Calculated properties

crystal; space group; functional; reflectance (450 nm) [%]; reflectance (550 nm) [%]; reflectance (633 nm) [%]; reflectance (650 nm) [%]
hexagonal Sc₄PbC₂S; #187; r2SCAN; 40; 45; 47; 47
tetragonal Hf₃RuZn₂; #123; r2SCAN; 52; 58; 59; 59